Simulation summary

InGaSe2, isolated sheet by PBEsol+D3 (remark: doubtful) → ionization energy 6.07 eV
pyrite-type TiO2 (Pa-3) by PBE → density 4.520 g/cm³, mean distance to the nearest neighbour 2.000 Å, lattice constant a 4.896 Å, mean distance from Ti to its 6 nearest neighbours 2.000 Å; vs observed: TiO2 (phase not stated): density = 4.23 g/cm³ (fully dense)
CuPt-ordered InGaP2(11-20) surface (R3m), film 8.0 angstroms in thickness by PBEsol → electron affinity 4.06 eV
Mn2Fe3 (C2/m) by PBEsol → density of states within about 0.2 eV of the Fermi level 1.259 states/eV per atom, spin polarisation near the Fermi level 50.26 %, largest spin moment on one atom 2.065 μB
Li2HfWO6 (R3), Nb_Hf center, site fraction 1/4 by r²SCAN → computed widest gap near the Fermi level 2.939 eV, computed gap between filled and empty levels 0.000 eV
3R-tungsten disulphide, isolated sheet, number of layers: 4 by rSCAN (remark: doubtful) → electron affinity 4.01 eV
Ge2SiN4 (Pm) by PBEsol+D3(BJ) → computed widest gap near the Fermi level 2.753 eV, computed gap between filled and empty levels 2.753 eV
zircon-type yttrium vanadate(100) surface, film 10.7 angstroms in thickness by optB86b-vdW → ionization energy 7.44 eV
TiGeSi (Fdd2) by BLYP (remark: doubtful: it includes the strain energy of another functional's geometry) → energy of formation -0.14 eV/atom
WMoS2Se2 (P3m1), neutral V_W center (next to 6 Se), cell size N_atoms = 36 by PBE+D3(BJ) → mean outward shift of the defect site's first shell of neighbours -0.103 Å, largest shift of a host atom 0.112 Å
Mg2PdAg (Cmmm), at a (110) biaxial strain of +1.2% by r²SCAN → density of states within about 0.4 eV of the Fermi level 0.331 states/eV per atom
TiGeO4 (C2/c), Nb_Ti center, site fraction 1/4 by r²SCAN → lattice constant a 6.716 Å, lattice constant b 10.25 Å, lattice constant c 4.747 Å, mean distance from the doped site to its 8 nearest neighbours 2.106 Å, change in volume per atom 1.462 %
BiSb3S6, isolated sheet by HSE06@PBE (remark: doubtful) → electron affinity 4.18 eV
antimony(III) bromide (SbBr3) (C2/m) by optB88-vdW → computed smallest direct gap 2.126 eV
LiCu2VS4 (P-42m) by PBEsol → density 3.095 g/cm³, mean distance to the nearest neighbour 2.245 Å, lattice constant a 5.321 Å, lattice constant c 5.936 Å, mean distance from Cu to its 4 nearest neighbours 2.275 Å, mean distance from Li to its 4 nearest neighbours 2.456 Å
SrCaPBr, (110) slab, slab thickness of about 9 Å, indexed in the ordered cell, Ca atoms nearest the surface replaced with Cd by PBE → work function 3.90 eV
ZrTiSe4 (P2/m), at a (100) biaxial strain of +2.4% by PBE+D3(BJ) → lattice constant a 5.861 Å, lattice constant b 3.700 Å, lattice constant c 6.415 Å
Sr3Hg2 (P4/mbm), neutral V_Sr center (6-fold site), cell size N_atoms = 30 by PBE → mean outward shift of the defect site's first shell of neighbours 0.089 Å, largest shift of a host atom 0.293 Å
In4GaP5(11-20) surface (R3m), film 8.2 angstroms in thickness by r²SCAN → surface energy 0.69 J/m2
elemental silver (Ag), (0001) slab, t ≈ 7 Å, outermost Ag atoms replaced with Co by RPBE → density of states within about 0.2 eV of the Fermi level 1.928 states/eV per atom, spin polarisation near the Fermi level -82.26 %, largest spin moment on one atom 1.971 μB
GaAlP2 (P3m1), (11-20) surface, 9.7 Å film by PBE → ionization energy 5.62 eV
BiSbSe3 (R3m), sheet, 2 layers by LDA (remark: doubtful) → ionization energy 5.61 eV
hafnium titanate (HfTiO4) (I-4m2) by revPBE → computed band gap 2.27 eV; vs observed: HfTiO4 (orthorhombic, Pbcn): optical gap = 3.42 eV (nanostructure, nanocrystalline sputtered film, allowed indirect transition, optical transmission)
Mg2Zn3O5 (R3m) by PBEsol+D3(BJ) (remark: doubtful: it includes the strain energy of another functional's geometry) → energy of formation -1.97 eV/atom
Ga6P3Sb2As(100) surface (C2), film 6.1 angstroms in thickness by r²SCAN+SOC (remark: doubtful: it includes the strain energy of another functional's geometry) → surface energy 0.67 J/m2
monoclinic sodium azide by r²SCAN+D3(BJ) → computed smallest direct gap 4.802 eV
TiZrN2 (P4/mmm), neutral V_Ti center, cell size N_atoms = 32 by r²SCAN → density of states within about 0.4 eV of the Fermi level 0.403 states/eV per atom
NbV2B3 (I4/mmm) by LDA → volume 10.2 Å³/atom
GeSiO4 (Cmmm), Sb_Si center, site fraction 1/4 by PBEsol (remark: doubtful: it includes the strain energy of another functional's geometry) → substitution energy 6.00 eV
TiSTe, neutral Ti-on-Te antisite in a sheet, under +1% of biaxial strain in its plane, 36-atom cell by r²SCAN → computed gap between filled and empty levels 0.027 eV
RbCaCl3 (Pm-3m) by HSE06@PBE → computed band gap 6.53 eV
K5Ca2P3 (I4/mmm) by r²SCAN → shear modulus (Hill average) 16.13 GPa, Young's modulus (Hill average) 39.81 GPa, elastic constant C11 49.86 GPa, elastic constant C12 15.73 GPa, elastic constant C13 12.77 GPa, elastic constant C33 43.20 GPa